## gaseous Nb(O)H3⁻, doublet, anion of: trihydridooxoniobium
ωB97X-D3(BJ) results
widest H–Nb–O angle: 117 °